{"formula": "CuHg2AlTe4", "sg": "Pmn21", "case": "As substituting for Te (site 1 of 3), 6.25% As", "xc": "EV93", "computed width of the largest electronic gap close to EF [eV]": 0.526, "computed energy gap between occupied and unoccupied states [eV]": 0.000}
{"formula": "HfTa4VC4", "sg": "P2/m", "case": "S incorporated on the C sublattice (S(C)) (next to 2 Hf, 3 Ta and 1 V), 1 in 16", "xc": "r2SCAN+D3(BJ)-ATM", "DOS near EF (about ±0.4 eV) [states/eV per atom]": 0.355}
{"formula": "ordered Cd0.875Zn0.125S", "sg": "Amm2", "case": "Ga incorporated on the Cd sublattice (GaCd) (site 2 of 5), 1 in 14", "xc": "r2SCAN+SOC", "remark": "doubtful: it includes the strain energy of another functional's geometry", "ΔE_sub [eV]": 1.0}
{"formula": "ordered Ta0.625Nb0.375Co", "sg": "Cm", "xc": "r2SCAN", "ΔHf [eV atom⁻¹]": -0.1}
{"formula": "B2 RhGa", "sg": "Pm-3m", "case": "(110) surface, 4.2 Å film", "xc": "r2SCAN", "DOS near EF (about ±0.2 eV) [states/eV per atom]": 0.670}
{"formula": "Rb4PbBr6", "sg": "R-3c", "case": "neutral Rb vacancy defect (VRb) (6-fold site), 44-atom cell, from the pure elements", "xc": "BEEF-vdW", "remark": "doubtful: it includes the strain energy of another functional's geometry", "ΔEf [eV]": 4.1}
{"formula": "Ga7P2Sb5", "sg": "Cm", "case": "Sn substituting for Ga (site 1 of 7), 1 in 21", "xc": "LDA", "remark": "doubtful: it includes the strain energy of another functional's geometry", "ΔE_sub [eV]": 1.1}
{"formula": "NaLiCuF6", "sg": "P312", "case": "(11-20) facet, 5.0 Å film", "xc": "HSE03", "remark": "doubtful: this k-mesh is coarse for a metal", "electron affinity [eV]": 6.5}
{"formula": "CrSn2", "sg": "Fddd", "xc": "r2SCAN", "remark": "not the ground state", "DOS near EF (about ±0.4 eV) [states/eV per atom]": 0.572, "DOS spin polarization near EF [%]": 10.34, "largest local magnetic moment (spin contribution) [μB]": 3.815}
{"formula": "CaIn2SnO6", "sg": "R3", "case": "neutral In vacancy (site 1 of 2), 30-atom cell, from the pure elements", "xc": "optPBE-vdW", "remark": "doubtful: it includes the strain energy of another functional's geometry", "ΔEf [eV]": 8.2}
{"formula": "Ti3Ru2Pt", "sg": "P4/mmm", "case": "(101) facet, 5.9 Å film", "xc": "HISS", "WF [eV]": 3.5}
{"formula": "NaPSe3", "sg": "P-1", "case": "neutral Se vacancy defect (VSe) (site 2 of 3), 30-atom cell, from the pure elements", "xc": "HSE06", "remark": "doubtful: it includes the strain energy of another functional's geometry", "ΔEf [eV]": 0.6}
{"formula": "GaSb", "sg": "R-3m", "case": "(10-11) surface, 11.1 Å film", "xc": "PET-MAD-S 1.6 (machine-learned potential)", "surface energy per unit area [J/m²]": 1.0}
{"formula": "Lu2Si2O7", "sg": "P21/c", "xc": "PBEsol+D3", "CBM effective mass [m0]": 0.45}
{"formula": "Ga4Al4Te3Se5", "sg": "P3m1", "case": "neutral Se vacancy (site 3 of 5), 48-atom cell, from the pure elements", "xc": "rev-vdW-DF2", "remark": "doubtful: it includes the strain energy of another functional's geometry", "ΔEf [eV]": 3.6}
{"formula": "AgInSeTe", "sg": "R3m", "case": "(11-20) facet, 4.4 Å film", "xc": "BEEF-vdW", "electron affinity [eV]": 4.2}